First-principles data

NbVFe2Sb2 (space group No. 6); r2SCAN; total magnetic moment per atom 0.00 μB per atom
EuSc2Te4 (space group P2/m); r2SCAN+rVV10; total magnetic moment per atom 1.00 μB per atom
Zr2Fe3Ga4 (space group No. 69); r2SCAN; total magnetic moment per atom 0.57 μB per atom
Mo2Co5Ir (space group Amm2); r2SCAN; total magnetic moment per atom 0.00 μB per atom
La2CoNi (space group No. 11); r2SCAN; total magnetic moment per atom 0.00 μB per atom
K2SrCr3H12 (space group No. 166); r2SCAN; total magnetic moment per atom 0.00 μB per atom
CuSeF (space group No. 31); r2SCAN; total magnetic moment per atom 0.00 μB per atom
Y7Co3 (space group P21); r2SCAN; total magnetic moment per atom 0.00 μB per atom